Computed values

* calcium tin germanide CaSnGe2 [P4/mmm]: PBEsol E_form -0.33 eV atom⁻¹
* Ga3AlAs2Bi2 [Cm]: PBE+D4 E_form -0.06 eV atom⁻¹